* HfWSi (space group Pnma), Sn substituting for Si, 1 in 8: r2SCAN energy of substitution 2.31 eV
* ZrIrCu (space group Cmcm), (100) surface, 4.2 Å film: HSE06 DOS within ~0.2 eV of E<sub>F</sub> 0.454 states/eV per atom
* tetragonal La<sub>8</sub>Ge<sub>5</sub>As (space group I-4), neutral La monovacancy (VLa) (site 1 of 2), 28 atoms per supercell: r2SCAN DOS within ~0.4 eV of E<sub>F</sub> 0.508 states/eV per atom
* orthorhombic intermetallic AuAg<sub>4</sub>In (space group Cmmm), (100) facet, 8.2 Å slab: HSE12 computed bandgap 0.00 eV
* monoclinic intermetallic Ta<sub>4</sub>Mo<sub>3</sub> (space group C2/m), (100) facet, 10.1 Å slab: vdW-DF3-opt1 electron work function 4.32 eV
* LaLu3O4Bi4S8 (space group I4mm): r2SCAN+D3(BJ) conduction-band effective mass 0.21 mₑ
* trigonal RhPCl<sub>2</sub> (space group P3m1), two-dimensional crystal, 2L: HISS (remark: doubtful) EA 5.34 eV
* BaAsF (space group Cmcm), (110) surface, 8.5 Å film: r2SCAN (remark: doubtful) DOS within ~0.2 eV of E<sub>F</sub> 0.312 states/eV per atom
* monoclinic Ti<sub>4</sub>TaNb<sub>3</sub>C<sub>8</sub> (titanium tantalum niobium carbide) (space group C2/m), neutral Ta-on-Ti antisite (TaTi) (site 1 of 2), 48 atoms per supercell: r2SCAN average outward movement of the atoms coordinating the defect site 0.012 Å, largest displacement magnitude among host-lattice atoms 0.021 Å
* MgSiO<sub>3</sub> post-perovskite: DD-r2SCANH computed largest eigenvalue gap in the neighborhood of the Fermi level 9.083 eV, computed HOMO-LUMO gap 9.083 eV [measured: MgSiO3 (enstatite, Pbca): band gap = 8.8 eV (300 K, normal-incidence specular reflectance)]
* intermetallic TiNb, slab model of the (110) surface, ca. 14 Å thick, outermost niobium exchanged for zinc: LDA computed bandgap 0.00 eV
* orthorhombic Cd<sub>2</sub>SnO<sub>4</sub> (cadmium tin oxide) (space group Pbam), C-on-O substitution (CO) (5-fold site), 1 in every 16 substituted: r2SCAN+D3(BJ) energy of substitution 7.62 eV